Calculated properties

| Crystal | Symmetry | Case | experiment | Theory | Remark | Result |
|---|---|---|---|---|---|---|
| K3InBr4 (potassium indium bromide) | I4/mmm | biaxially strained by +3.6% in the (001) plane | - | r2SCAN+SOC | - | strain energy per atom 10.72 meV per atom; half-trace of the in-plane stress tensor (compression negative) 1.186 GPa |
| NaAlSe2 | P-3m1 | - | - | PBEsol+SOC | - | calculated minimum direct band gap 2.063 eV |
| MoTa2W3 | P4/mmm | - | - | PBEsol+DMFT | - | largest screened d-shell local moment in the paramagnetic phase 0.082 μB; highest instantaneous on-site magnetic moment of the d electrons 1.717 μB; mass enhancement m*/m 1.010 |
| CdSn4O5 (cadmium tin oxide) | I-4m2 | - | - | PBEsol | - | V/N 18 Å^3/atom |
| CaSnTe2 (calcium tin telluride) | R-3m | - | - | PBEsol | - | softest optical mode frequency at q = 0 (negative if unstable) 69.89 cm^-1 |
| Mg3CaH4As4 | P2 | - | - | r2SCAN | doubtful: it relaxed to a cell whose proportions differ from the given one's by over 8% | softest optical mode frequency at q = 0 (negative if unstable) 69.22 cm^-1 |
| Be4Na4AsP3 | I4mm | under 6 GPa | - | PBEsol | - | V/N 14 Å^3/atom |
| Si7Ge5P16 | P1 | - | - | PBEsol | - | calculated energy band gap 0.5 eV |
| intermetallic Ta4Mo | R-3m | +2.25% [11-20] uniaxial strain | - | HISS | - | V/N 18 Å^3/atom |
| intermetallic AuPd2Sn | P4/mmm | in the unit cell of AuAg2Sn | - | r2SCAN | - | calculated energy band gap 0.0 eV |
| Ca3InO (calcium indium oxide) | Pm-3m | - | - | HSE12s | - | electronic density of states near the Fermi level (within about 0.4 eV) 0.452 states/eV per atom |
| NaAgSe | Cmme | on the lattice of NaAgS | - | DD-RSH-CAM | - | calculated energy band gap 3.5 eV |
| InBNP | Pmc21 | - | - | r2SCAN | - | formation energy from the elements -0.2 eV/atom |
| Ag2K2SeTe | P-6m2 | - | - | PBEsol | without LO-TO splitting | maximum zone-center phonon frequency (no LO-TO splitting) 169 cm^-1 |
| KLi2PO3S | Cm | - | - | PBEsol | without LO-TO splitting | maximum zone-center phonon frequency (no LO-TO splitting) 1046 cm^-1 |
| CoCuSn4 | P4/mmm | - | - | r2SCAN | - | mass density 8.037 g/cc; average nearest-neighbor distance 2.697 angstrom; unit-cell parameter a 4.436 angstrom; c-axis lattice parameter 6.272 angstrom; average distance from the Cu site to its 8 nearest neighbors 2.746 angstrom |
| intermetallic Ta3NbV4Al4 | Pmm2 | - | - | PBEsol | - | electronic density of states near the Fermi level (within about 0.4 eV) 0.846 states/eV per atom; arithmetic mean of the Voigt and Reuss shear moduli 97.74 GPa; Young's modulus (Voigt–Reuss–Hill average) 248.4 GPa; maximum phonon frequency at Γ (simulation cell) 525.0 cm^-1; E_mix (ref. TaVAl and NbVAl, both Imma) 1.047 meV per atom; ν_VRH 0.271 |
| ZnSc2GeO6 | R-3 | - | - | SevenNet-0 (machine-learned potential) | - | arithmetic mean of the Voigt and Reuss shear moduli 61.22 GPa; Young's modulus (Voigt–Reuss–Hill average) 160.1 GPa; elastic stiffness constant C11 263.4 GPa; elastic stiffness constant C12 138.6 GPa; elastic stiffness constant C13 67.29 GPa; elastic stiffness constant C33 205.2 GPa |
| tetragonal perovskite potassium niobate | - | +2% [001] uniaxial strain | - | PBEsol | - | strain energy per atom 1.682 meV per atom; uniaxial stress σ (positive in tension) 1.885 GPa |
| MgCdO2 (magnesium cadmium oxide) | R3m | - | - | PBEsol | - | formation energy from the elements -1.8 eV/atom |
| BaSr2ZrAl2O9 | P-3m1 | -0.5% biaxial strain in the (0001) plane | - | PET-OMat-S (machine-learned potential) | - | strain energy per atom 0.531 meV per atom; half-trace of the in-plane stress tensor (compression negative) -1.349 GPa |
| Re3WS6Te2 | P3m1 | - | - | MS0 | - | electronic density of states near the Fermi level (within about 0.4 eV) 0.544 states/eV per atom; spin polarization P close to the Fermi level 10.13 %; largest local spin magnetic moment μ_spin 0.386 μB |
| Zn2MgSSeTe | P1 | - | - | LDA | doubtful | hole effective mass mh* harmonically averaged over directions 0.582 m₀ |
| Cu3SbTe4 | C2/m | - | - | HSE12 | - | V/N 24 Å^3/atom |
| intermetallic PtPd2Mg | P4/mmm | - | - | r2SCAN | - | bulk modulus B0 164 GPa |
| silica | C2 | biaxially strained by -0.8% in the (010) plane | unstrained SiO2 (quartz, P3121): band gap 9.0 eV (approximate) | HSE06 | - | calculated energy band gap 7.5 eV |
| PbSiS4 | I-4 | - | - | LDA | doubtful: it relaxed to a cell whose proportions differ from the given one's by over 8% | hole effective mass mh* harmonically averaged over directions 0.548 m₀; arithmetic mean of the Voigt and Reuss shear moduli 12.38 GPa; Young's modulus (Voigt–Reuss–Hill average) 31.39 GPa; elastic stiffness constant C11 35.65 GPa; elastic stiffness constant C12 6.48 GPa |
| CdSiBr6 | R-3 | - | - | SG4 | - | V/N 27 Å^3/atom |
| CoPd2Ni | P4/mmm | - | - | HSE06 | doubtful: it relaxed to a cell whose proportions differ from the given one's by over 8% | formation energy from the elements -0.3 eV/atom |
| Sn2CdMgP2As2 | P1 | +3% [100] uniaxial strain | - | PET-OMat-S (machine-learned potential) | - | strain energy per atom 3.567 meV per atom; uniaxial stress σ (positive in tension) 1.419 GPa |
| CuSnAs2 | I-42d | - | - | PBEsol | - | formation energy from the elements 0.0 eV/atom |
| AlIn2P2As | Cm | - | - | LDA | - | hole effective mass mh* harmonically averaged over directions 0.154 m₀ |